Computed values

Within r2SCAN, BaMn2P2 (I4/mmm) is found to have an electron occupation of the 5p subshell per barium atom of 6.0, a normalized first moment of the occupied Ba 5p projected density of states about the VBM of -13.85 eV, an electron occupation of the 3d subshell per manganese atom of 5.6, a normalized first moment of the occupied Mn 3d projected density of states about the VBM of -2.99 eV, an electron occupation of the 3p subshell per phosphorus atom of 4.5 and a normalized first moment of the occupied P 3p projected density of states about the VBM of -2.97 eV. Ga3AsTe3 (Pmn21, No. 31) was studied in r2SCAN+rVV10, where its electron occupation of the 4s subshell per gallium atom equals 1.1, its normalized first moment of the occupied Ga 4s projected density of states about the VBM equals -7.87 eV, its electron occupation of the 4p subshell per gallium atom equals 1.9, its electron occupation of the 4s subshell per arsenic atom equals 1.5, its normalized first moment of the occupied As 4s projected density of states about the VBM equals -12.06 eV and its electron occupation of the 4p subshell per arsenic atom equals 3.6. RbGeTaS5 (P-1, No. 2) was studied in r2SCAN+rVV10, where its electron occupation of the 4p subshell per rubidium atom equals 6.0, its normalized first moment of the occupied Rb 4p projected density of states about the VBM equals -9.88 eV, its electron occupation of the 4s subshell per germanium atom equals 1.2, its normalized first moment of the occupied Ge 4s projected density of states about the VBM equals -9.59 eV, its electron occupation of the 4p subshell per germanium atom equals 2.2 and its electron occupation of the 5d subshell per tantalum atom equals 3.5. Within r2SCAN+rVV10, TlGeCl3 (P21/m, No. 11) is found to have an electron occupation of the 3p subshell per chlorine atom of 5.4 and a normalized first moment of the occupied Cl 3p projected density of states about the VBM of -2.39 eV.